DFT results

BaNiGe (Pnma), species: Cl2 F2 by r²SCAN -> energy released on Cl2 uptake 8.18 eV per molecule, relative mass taken up as Cl2 in the first step 13.2 %, energy released on F2 uptake 11.87 eV per molecule, relative mass taken up as F2 in the first step 7.1 %